DFT results

[r2SCAN+U fit to orders] NiMnAc2O6 (Fm-3m), transition: Curie: Weiss temperature θ from a fit to spin-configuration energies = 461 K, spin-wave bandwidth (total-energy mapping method) = 265 meV, spin-wave stiffness D from energy mapping = 184 meV Å²